Formula; Space group; System; Functional; Remark; Result
Sn₃TiS₅Se₃; #1; neutral missing sulfur atom (site 5 of 5), periodic cell with 24 atoms; HSE06+D3(BJ); -; density of states within about 0.4 eV of the Fermi energy 0.099 states/eV per atom
majindeite (Mo₃Mg₂O₈); -; sodium incorporated on the magnesium sublattice (6-fold site), site fraction 1/4; DFT (r2SCAN); doubtful: this method may have relaxed the cell to another structure than the given one; substitution energy 2.47 eV
Ta-Nb-Au compound Ta₃Nb₂Au; #123; -; PET-OMAD-S (machine-learned potential); -; formation energy -0.04 eV atom⁻¹
hexagonal potassium lithium sulfate; -; -; DFT-LDA; -; "computed widest DOS gap near the Fermi level EF 5.238 eV; computed ε(lowest unoccupied) − ε(highest occupied) 5.238 eV"
CaCsSbCl₆; #149; neutral oxygen in an interstitial position, pure-element reservoirs, 27-atom supercell; DFT-LDA; doubtful: it includes the strain energy of another functional's geometry; energy of formation 0.13 eV
Al₂ScCu₃SiSe₈; #81; -; TASK; doubtful; hole effective mass (harmonic mean over directions) 1.437 m0
Ca-Y-Pd compound CaYPd₆; #187; neutral missing palladium atom (site 2 of 2), pure-element reservoirs, 24-atom supercell; hybrid DFT (HSE06); doubtful: it includes the strain energy of another functional's geometry; energy of formation 1.28 eV
Cd₃Mg₃S₂Se₄; #156; antimony incorporated on the cadmium sublattice (next to 3 S and 1 Se), site fraction 1/12; DFT (r2SCAN); -; "net spin magnetic moment per cell 1 μB; maximum spin magnetic moment on a single atom 0.365 μB"
manganese cobalt germanide (Mn₂Co₃Ge); #164; (101̄0)-oriented surface, 3.5 Å thin film; hybrid DFT (HSE06); -; "density of states within about 0.2 eV of the Fermi energy 0.312 states/eV per atom; spin polarisation near the Fermi level 5.26 %; maximum spin magnetic moment on a single atom 4.113 μB"
Ni-Cu-Al compound Ni₂Cu₄Al₉; #164; silver incorporated on the nickel sublattice, site fraction 1/6; OFR2; doubtful: it includes the strain energy of another functional's geometry; substitution energy 2.11 eV
CuInSTe; Cc; (010) surface, 4.1 Å film; hybrid DFT (HSE06); -; "mean nearest-neighbour distance 2.395 Å; film thickness (nucleus to nucleus) 2.669 Å; shortest nearest-neighbor distance 2.223 Å"
palmierite-type Ba3Nb2O8; R-3m; Hf substituting for Ba (4-fold site), 1 in 6; EV93; -; "computed widest DOS gap near the Fermi level EF 2.899 eV; computed ε(lowest unoccupied) − ε(highest occupied) 0.100 eV"